We ran r²SCAN on the (110) surface of Ta4Ru3Al (space group P4/mmm) (6.3 Å film) and found that its density of states within about 0.2 eV of the Fermi energy is 0.620 states/eV per atom.